Calculated properties

1. SrAcBi6 (P4/mmm): r2SCAN+rVV10 mean atomic volume 32.0 Å^3/atom
2. HfZnGe2 (P4/nmm): r2SCAN meta-GGA enthalpy of formation -0.35 eV/atom